Simulation summary

formula, symmetry, case, functional, remark, result
HfO₂, Pca2₁, "strontium-vacancy pair (Sr_Hf–V_O), charge +1, spin 1/2, on the O site with 3 Hf at a mean 2.10 Å, about C1 symmetry, nucleus: Hf with 8 O at 2.05 to 2.81 Å, 2.81 Å from the atom with the most spin", r2SCAN on HSE06 geometries, this charge is never the stable one; the electron may be partly the host's own; the isotropic part lacks core polarization, isotropic component of the ¹⁷⁷Hf hyperfine tensor -8.34 MHz; ¹⁷⁷Hf anisotropic hyperfine parameter b (A∥ = a + 2b) -0.36 MHz
a-InGaZnO₄, -, "In atom (neighbours O at 2.10, 2.11, 2.14, 2.19, 2.24 and 2.34 Å; nearest metal Ga at 2.94 Å; 8.13 Å from the defect) at an O vacancy holding one H (charge 0; as H on metal; the missing O was bonded to 2 Ga and 2 Zn; nearest metals Zn at 1.7 Å, Zn at 2.0 Å, Ga at 2.2 Å, Ga at 2.4 Å and Zn at 3.4 Å)", HSE06 on r2SCAN geometries, not checked against measurements; a learned potential made the glass; this method's Ga and In couplings were 30 to 70% too small in two measured radicals; the isotropic part lacks core polarization; this form is never the stable one in HSE06, ¹¹⁵In isotropic hyperfine coupling constant 56.2 MHz; principal value of A(¹¹⁵In) with the smallest magnitude 53.9 MHz; A_mid(¹¹⁵In) (hyperfine principal value of intermediate magnitude) 54.0 MHz; strongest principal hyperfine coupling to the indium-115 nucleus 60.6 MHz
α-cristobalite SiO2(101) with 4.9 single silanols per nm², -, "band of the Si-O stretch of O bonded to Hf and Si (mixed with the Si-O stretch of OH bonded to Si; one mode per cell) at the reacting site after the step O-Hf(OMe)3* → O-HfH(OMe)2* + H2C=O (earlier: Hf(OMe)4 monomer binds at O-H and loses OMe as MeOH), 1.6 nm² cell", r2SCAN+rVV10, not checked against measurements; the product may have lower forms, IR intensity per cell from the dynamic dipole normal to the surface 160 km/mol
antipolar orthorhombic (Pbca) HfO2 with Er on 6.25% of the cation sites and compensating vacancies on 1.56% of the O sites, -, "clamped to the polar phase's (111) plane at -2% biaxial strain, in its own lowest orientation, one quasi-random Hf30Er2O63 cell", HSE06 on r2SCAN+rVV10 geometries, not checked against measurements; 4f levels left out, calculated band gap (counting any defect levels) 5.46 eV
ZrSiO₄, I4₁/amd, "nitrogen on the oxygen site, net magnetization 1 μB (q = 0), 0 μB (q = -1)", hybrid DFT (HSE06), "from an extrapolated curve; such barriers missed their lab check, and real ones can be far lower", "classical barrier to hole trapping by the defect in charge state -1, from configuration-coordinate curves 0.34 eV"
gas-phase silyl group transfer between W(CH₃)₆ and Si₂H₆ producing W(SiH₃)(CH₃)₅ and SiH₃CH₃, -, -, ωB97M-V//ωB97X-D3(BJ), -, Eckart tunneling correction factor for the highest transition state at 100 °C 1; Eckart tunneling correction factor for the highest transition state at 200 °C 1; Eckart tunneling correction factor for the highest transition state at 300 °C 1; Eckart tunneling correction factor for the highest transition state at 400 °C 1
amorphous phase of In-Ga-Zn-O with 1:3:6 cation stoichiometry, -, "O atom (bonded to 1 In and 3 Zn; to 1 In, 1 Ga and 2 Zn without the defect; 3.60 Å from the defect) at an O vacancy (charge 0; the missing O was bonded to 2 Ga and 1 Zn; nearest metals Ga at 1.0 Å, Ga at 2.0 Å, Zn at 2.4 Å, Zn at 3.1 Å and Zn at 3.6 Å)", DFT (r2SCAN), not checked against measurements; a learned potential made the glass; with the core hole its sign may differ, "initial-state contribution to the O 1s binding energy shift from the average over O atoms in the defect-free film -0.09 eV; O 1s binding energy shift without final-state effects, relative to the same atom in the absence of the defect -0.51 eV"
H-terminated 4H-SiC(0001) (one H per surface Si atom), -, "etch step (*C)3Si• + Br2(g) → (*C)3SiBr + Br(g) (the dangling bond taking Br from Br2), computational cell spanning 0.98 nm² in the surface plane", HSE06-D3(BJ)//r2SCAN+rVV10 with a ωB97M-V cluster correction, not checked against measurements; on the hexagonally stacked one of this polytype's two terraces, energy required to desorb the volatile reaction product 0.21 eV